Na₃Cr₂P₃S₁₂ [No. 14] was studied in r²SCAN, where its electron density of states mass equals 7.3 m_e, its effective density of conduction states at 300 K equals 4.9e+20 per cm³, its distance to the next conduction band of its spin equals 0.00 eV, its hole mass equals 23 m_e, its hole density of states mass equals 9.3 m_e and its effective density of valence states at 300 K equals 7.1e+20 per cm³.
Tm₆UO₁₂ [No. 148] was studied in r²SCAN, where its electron density of states mass equals 20 m_e, its effective density of conduction states at 300 K equals 2.3e+21 per cm³, its distance to the next conduction band equals 0.73 eV, its hole mass equals 3.7 m_e, its hole density of states mass equals 11 m_e and its effective density of valence states at 300 K equals 9.1e+20 per cm³.
Within r²SCAN, Ba₂SrIn₂O₆ [No. 139] is found to have an electron density of states mass of 0.38 m_e, an effective density of conduction states at 300 K of 5.8e+18 per cm³, a distance to the next conduction band of 1.82 eV, a hole mass of 0.99 m_e, a hole density of states mass of 2.0 m_e and an effective density of valence states at 300 K of 7.1e+19 per cm³.
Within r²SCAN, LiVO₂F₂ [No. 11] is found to have an electron density of states mass of 5.6 m_e, an effective density of conduction states at 300 K of 3.3e+20 per cm³, a distance to the next conduction band of 0.02 eV, a hole mass of 2.1 m_e, a hole density of states mass of 7.7 m_e and an effective density of valence states at 300 K of 5.3e+20 per cm³.